Calculated properties

* Cl adatom on the mixed Ni/Si-terminated NiSi(010) surface, axes b < a < c, 1.7 Cl atoms/nm², most stable site: rev-vdW-DF2 Cl local vibrational mode (LVM) frequency, lowest of three, host frozen 71 cm^-1, intermediate frequency among the three frozen-host vibrational modes of the chlorine atom 88 cm^-1, highest of the three Cl normal-mode frequencies in a rigid host 289 cm^-1